First-principles data

[r²SCAN+rVV10] amorphous SiO₂ surface carrying 4.1 × 10¹⁴ OH/cm², band of the symmetric C-H stretch of CH2 bonded to two C (mixed with the symmetric C-H stretch of CH2 bonded to C and Si; one mode per cell) at the reacting site after the step O-H* + Si(nPr)Cl3 → O-Si(nPr)Cl2* + HCl, cell area 1.5 nm² (remark: one small patch, and a learned potential made the glass; the product may have lower forms): ⟨d⟩ of the stretching bonds = 1.096 Å, Cartesian harmonic force constant k coupling the two atoms along their bond = 28.8 eV/Å², participation of the named motion in the band = 60 %
[rev-vdW-DF2] hydroxylated monoclinic HfO₂(1̄11) slab carrying 2.3 bridging and 2.3 terminal OH groups per square nanometer, band of the symmetric C-H stretch of CH3 bonded to C (one mode per cell) at the reacting site after the step O-H* + ZnEt2 → O-ZnEt* + C2H6, cell area 1.3 nm² (remark: the product may have lower forms): ⟨d⟩ of the stretching bonds = 1.105 Å
[r²SCAN+rVV10] Si(110) with a full monolayer of H in on-top sites, band of the Si-H stretch of SiH bonded to three Si (the lower in wavenumber of 2 such; one mode per cell) at the reacting site after the step Si-H* + SiMe3(NMe2) → Si-SiMe3* + HNMe2, cell area 1.3 nm² (remark: the product may have lower forms): ⟨d⟩ of the stretching bonds = 1.491 Å, Cartesian harmonic force constant k coupling the two atoms along their bond = 16.0 eV/Å²
[rev-vdW-DF2] hydroxylated (111) facet of bixbyite-structured In₂O₃ with 3.4 bridged OH groups/nm², band of the symmetric C-H stretch of CH3 bonded to Si (3 modes per cell) at the reacting site after the step O-H* + SiMe3(NMe2) → O-SiMe3* + HNMe2, cell area 1.8 nm² (remark: the product may have lower forms): ⟨d⟩ of the stretching bonds = 1.105 Å
[rev-vdW-DF2] (0001)-oriented α-Al₂O₃ with a hydroxylated surface (15.3 bridging OH sites/nm²), band of the O-H stretch of weakly hydrogen-bonded OH bonded to two Al (2 modes per cell) at the reacting site after the step O-H* + SiMe3(NMe2) → O-SiMe3* + HNMe2, cell area 1.4 nm² (remark: the product may have lower forms): ⟨d⟩ of the stretching bonds = 0.967 Å
[r²SCAN+rVV10] H/diamond(111) (one H on each outermost C), band of the antisymmetric Mo-O stretch of O bonded to Mo (one mode per cell) at the reacting site after the step C-H* + MoO2Cl2 → C-MoO2Cl* + HCl, cell area 0.9 nm² (remark: the product may have lower forms): ⟨d⟩ of the stretching bonds = 1.684 Å, Cartesian harmonic force constant k coupling the two atoms along their bond = 49.3 eV/Å²
[PBEsol] AlN(101̄0) with all Al on-top sites singly occupied by NH₂ and all N on-top sites by H, band of the symmetric N-H stretch of weakly hydrogen-bonded NH2 bonded to Al (6 modes per cell) at the reacting site before the step N-H* + HfCl4 → N-HfCl3* + HCl, cell area 0.9 nm²: ⟨d⟩ of the stretching bonds = 1.029 Å
[PBEsol] otherwise H-covered 4H-SiC(11-20), band of the Si-H stretch of SiH bonded to three C (the lower in wavenumber of 2 such; one mode per cell) at the reacting site before the step SiH4(g) → SiH3* + H* (at two bonded surface atoms (bare Si and bare C)), 1.1 nm² cell: ⟨d⟩ of the stretching bonds = 1.510 Å
[rev-vdW-DF2] GaN(0001) with three NH₂ and one NH₃ per four surface Ga atoms (one adsorbate on each), band of the less bonded N-H stretch of hydrogen-bonded NH2 bonded to Ga (3 modes per cell), cell area 1.0 nm² (remark: the slab has an unscreened polarization field): ⟨d⟩ of the stretching bonds = 1.027 Å
[rev-vdW-DF2] β-Si3N4(0001) with 6.0 NH2 and 6.0 NH per nm², band of the symmetric N-H stretch of weakly hydrogen-bonded NH2 bonded to Si (2 modes per cell) at the reacting site after the step N-H* + Hf(MeCp)2Me(OMe) → N-Hf(MeCp)2(OMe)* + CH4, 1.5 nm² cell (remark: the product may have lower forms): ⟨d⟩ of the stretching bonds = 1.022 Å
[rev-vdW-DF2] Si₀.₅Ge₀.₅(100)-(2×1):Cl (one Cl bonded to each dimer atom), band of the Si-Cl stretch of Cl bonded to Si (mixed with the motion of the slab's own bonds; 4 modes per cell), cell area 1.2 nm² (remark: one random arrangement of the alloy): ⟨d⟩ of the stretching bonds = 2.061 Å